Calculated properties

Crystal & Symmetry & Theory & Theoretical bandgap [eV] & observed \\
\hline
W5Ti & Cmmm & r2SCAN+D4 & 0.00 & - \\
GeTe & Pnma & HSE06 with spin-orbit coupling & 0.57 & GeTe (R3m): optical gap 0.5 eV \\